{"compound": "hydroxylated α-cristobalite SiO2(101) (single silanols, 4.9 OH/nm²)", "system": "band of the symmetric C-H stretch of CH3 bonded to N (6 modes per cell) at the reacting site after the step Zn-O-H* + Hf(NMe2)4 → Zn-O-Hf(NMe2)3* + HNMe2 (earlier: ZnMe2 binds at O-H and loses Me as CH4, then H2O replaces the grafted group's Me with OH, releasing CH4), 1.6 nm² cell", "method": "rev-vdW-DF2", "remark": "such values missed their lab check in r2SCAN+rVV10; the product may have lower forms", "intensity-weighted mean harmonic frequency [1/cm]": 2866}